| compound | system | theory | remark | reaction energy before product desorption, relative to the separated reactants [eV] | reaction energy from the separated reactants to the separated products [eV] |
|---|---|---|---|---|---|
| a-HfO2 slab with 6.7 surface OH per nm² | reaction O-H* + Hf(MeCp)2Me2 → O-Hf(MeCp)2Me* + CH4 (Hf(MeCp)2Me2 = dimethylbis(methylcyclopentadienyl)hafnium) at a full inhibitor layer of aniline (bound by aniline + OH* → C6H6N* + H2O; 4.2 per nm²), less one molecule per cell,, 1.19 nm² supercell | rev-vdW-DF2//r²SCAN+rVV10 | not checked against measurements; a surface atom is drawn up, over an unknown barrier; one patch of a glass that a learned potential made | -0.13 | -0.27 |